GAM gives the point defect V<sub>O</sub><sup>×</sup> (site 3 of 8) in BaO<sub>12</sub>Sr<sub>3</sub>Zr<sub>4</sub> in Pm, No. 6 (40-atom cell, μ<sub>i</sub> = μ<sub>i</sub>(pure element)) (remark: doubtful: it includes the strain energy of another functional's geometry) a formation energy of 6.07 eV.
PBEsol predicts that MgYNiCu in F-43m has an elastic constant C44 of 29.02 GPa, a Poisson's ratio (Hill average) of 0.348, a longitudinal speed of sound in a polycrystal of 4.625 km/s, a transverse speed of sound in a polycrystal of 2.233 km/s and an elastic Debye temperature of 290.8 K.
HSE06 predicts that Co<sub>3</sub>Rh in P6<sub>3</sub>/mmc, No. 194 (remark: doubtful: it includes the strain energy of another functional's geometry) has a formation energy of -0.01 eV/atom.
PBEsol gives the (100) face of ordered Ga<sub>0.8</sub>Al<sub>0.2</sub>As in I-4, No. 82 (9.0 Å thin film) an electron affinity of 4.08 eV.
PBEsol0 predicts that a neutral Y vacancy in Y2Ni2O7 in Fd-3m (44-atom cell) has a net spin moment of the cell of 3 μB and a largest spin moment on one atom of 0.666 μB.
PET-OMat-S (machine-learned potential) gives the point defect C<sub>N</sub> (site 6 of 6) in HfN<sub>6</sub>TiZr<sub>4</sub> in P4mm, No. 99 (1 out of 24) a substitution energy of 1.55 eV.
HSE06 predicts that Se substituting for O (next to 1 Ti) in Ruddlesden-Popper Sr2TiO4 in I4/mmm (5% Se) has a lattice constant a of 3.905 Å, a lattice constant c of 12.95 Å, a mean distance from the doped site to its nearest neighbour of 2.582 Å and a change in volume per atom of 4.448 %.
r2SCAN predicts that the point defect Sc<sub>Zn</sub> in kesterite CZGS (1 out of 5) has a net spin moment of the cell of 0.919 μB and a largest spin moment on one atom of 0.238 μB.
rMS-RPBEl predicts that the (0001) face of Ca<sub>3</sub>InN<sub>3</sub> in P6<sub>3</sub>/m, No. 176 (10.0 Å thin film) has an ionization energy of 3.80 eV.
HSE06 predicts that the (110) face of IrRu<sub>2</sub>Si<sub>3</sub> in P4/mmm, No. 123 (4.2 Å thin film) (remark: doubtful: it includes the strain energy of another functional's geometry) has a surface energy of 1.54 J/m2.
PET-OMat-S (machine-learned potential) gives the (11-20) face of Mg<sub>2</sub>PbS<sub>3</sub> in P-3m1, No. 164 (9.5 Å thin film) a surface energy of 0.61 J/m2.
r2SCAN predicts that Nb<sub>3</sub>S<sub>3</sub>Se<sub>3</sub>Ta in Pm, No. 6 has a bulk modulus of 78 GPa.
vdW-DF2 gives a sheet of MoReS4 in Cm (1 layer) (remark: doubtful: it includes the strain energy of another functional's geometry) a formation energy of -0.54 eV/atom.
MS2 predicts that Al<sub>4</sub>GeSnTe<sub>2</sub> in I-4, No. 82 (remark: doubtful: it includes the strain energy of another functional's geometry) has a formation energy of -0.19 eV/atom.
PBEsol predicts that Ba2SeH2 in P-3m1 has a mean electron effective mass of 0.63 m_e.
PBEsol gives ordered HfIn<sub>0.5</sub>Al<sub>0.5</sub> in P4/mmm, No. 123 an elastic constant C33 of 177.8 GPa, an elastic constant C44 of 81.27 GPa, a Poisson's ratio (Hill average) of 0.292, a longitudinal speed of sound in a polycrystal of 4.175 km/s, a transverse speed of sound in a polycrystal of 2.264 km/s and an elastic Debye temperature of 279.3 K.